DFT results

La3YGa4O12 in R3c
functional: r2SCAN, for one domain at 0 K
abs(d_33): 11.5 pC/N

Cs₃TaNb₂O₆F₆ in No. 7
functional: r2SCAN, for one domain at 0 K
abs(d_33): 12.4 pC/N

Mg3Te2I2 in Pmn21
functional: r2SCAN+rVV10, for one domain at 0 K
abs(d_33): 12.2 pC/N

Na3AlF6 in R3
functional: r2SCAN, for one domain at 0 K
abs(d_33): 24.6 pC/N

SiO2 in I-4
functional: r2SCAN, for one domain at 0 K
abs(d_33): 0.0 pC/N

Al2Ti2SnGeSiO13 in P3
functional: r2SCAN, for one domain at 0 K
abs(d_33): 0.8 pC/N

Fe(IO3)3 in P63
functional: PBEsol+U, for one domain at 0 K
abs(d_33): 43.5 pC/N

barium lanthanum titanium oxide (Ba₁₃La₂Ti₁₆O₄₈) in No. 160
functional: r2SCAN, for one domain at 0 K
abs(d_33): 16.8 pC/N

barium lanthanum oxide (Ba₃La₄O₉) in No. 146
functional: r2SCAN, for one domain at 0 K
abs(d_33): 8.0 pC/N

ScAl16N17 in Cmc21
functional: r2SCAN, for one domain at 0 K
abs(d_33): 6.5 pC/N

CrO(OH) in No. 31
functional: r2SCAN+U, for one domain at 0 K
abs(d_33): 1.1 pC/N

actinium aluminum nitride (AcAl₂N₃) in No. 36
functional: r2SCAN, for one domain at 0 K
abs(d_33): 1.0 pC/N